First-principles data

Crystal; Space group; Functional; Remark; Result; experiment
LaBaS2F; No. 129; PET-MAD-S 1.6+D3(BJ) (machine-learned potential); -; lowest optical phonon at the zone centre (negative if imaginary) 23.61 cm⁻¹; -
normal spinel Mg2TiO4; Fd-3m; PBEsol; -; "lowest optical phonon at the zone centre (negative if imaginary) 197.0 cm⁻¹; mean electronic relative permittivity 3.777; long-wavelength refractive index (mean over directions) 1.943; birefringence (extraordinary less ordinary index) 0.000"; refractive index 1.959 (cubic, at 589 nm)
Mg4Cu2S5O; C2/m; SevenNet-0 (machine-learned potential); -; lowest optical phonon at the zone centre (negative if imaginary) -62.44 cm⁻¹; -
TaSiSe2; P63/mmc; HSE06; -; lowest optical phonon at the zone centre (negative if imaginary) 19.00 cm⁻¹; -
Sc3PTe2; No. 15; MACE-MPA-0 (machine-learned potential); -; lowest optical phonon at the zone centre (negative if imaginary) 66.83 cm⁻¹; -
KUF6; R-3; SevenNet-0 (machine-learned potential); -; lowest optical phonon at the zone centre (negative if imaginary) 49.83 cm⁻¹; -
Au2CuSb; No. 47; SevenNet-l3i5 (machine-learned potential); -; lowest optical phonon at the zone centre (negative if imaginary) -33.88 cm⁻¹; -
Zn2Hg5Se3Te4; No. 160; PET-OMAD-S (machine-learned potential); -; lowest optical phonon at the zone centre (negative if imaginary) 14.14 cm⁻¹; -
Ga2Ti3; No. 127; PET-OMAD-S (machine-learned potential); -; lowest optical phonon at the zone centre (negative if imaginary) 127.0 cm⁻¹; -
Ca2ScFe3O8; Cm; MACE-MPA-0 (machine-learned potential); -; lowest optical phonon at the zone centre (negative if imaginary) 76.75 cm⁻¹; -
CdAg2SiSe2Te2; No. 42; PET-OMAD-S (machine-learned potential); -; lowest optical phonon at the zone centre (negative if imaginary) 26.95 cm⁻¹; -
gold diantimonide; No. 225; PBEsol; -; lowest optical phonon at the zone centre (negative if imaginary) 85.45 cm⁻¹; -
Ir2Ti2Y; No. 139; PBEsol; -; lowest optical phonon at the zone centre (negative if imaginary) 99.17 cm⁻¹; -
ZnHg2S3; No. 164; PET-OMAD-S (machine-learned potential); -; lowest optical phonon at the zone centre (negative if imaginary) -101.0 cm⁻¹; -
Co5Ni4; I4/mmm; EAM (force field); -; lowest optical phonon at the zone centre (negative if imaginary) 163.8 cm⁻¹; -
Co7Fe2Mn5; No. 123; PET-OMat-S (machine-learned potential); -; lowest optical phonon at the zone centre (negative if imaginary) 62.76 cm⁻¹; -
Fe4PdAl5; P4/mmm; MACE-MPA-0 (machine-learned potential); -; lowest optical phonon at the zone centre (negative if imaginary) 87.51 cm⁻¹; -
Fe2Co2Al7; C2/m; MACE-MPA-0 (machine-learned potential); -; lowest optical phonon at the zone centre (negative if imaginary) 119.7 cm⁻¹; -
Ba2AlTaO6; Fm-3m; PBEsol; -; lowest optical phonon at the zone centre (negative if imaginary) 135.2 cm⁻¹; -
NiZnCe2N; No. 123; r2SCAN; -; lowest optical phonon at the zone centre (negative if imaginary) -46.89 cm⁻¹; -
Mg2Zn5Se2Te5; R3m; PET-OMat-S (machine-learned potential); -; lowest optical phonon at the zone centre (negative if imaginary) 20.77 cm⁻¹; -
In4B2N3As3; No. 156; MACE-MPA-0 (machine-learned potential); doubtful: it relaxed to a cell whose proportions differ from the given one's by over 8%; lowest optical phonon at the zone centre (negative if imaginary) -84.79 cm⁻¹; -
PdFe3; No. 10; BEEF-vdW; -; lowest optical phonon at the zone centre (negative if imaginary) 96.98 cm⁻¹; -
PtFr2F5; No. 123; PET-MAD-S 1.6 (machine-learned potential); -; lowest optical phonon at the zone centre (negative if imaginary) 42.46 cm⁻¹; -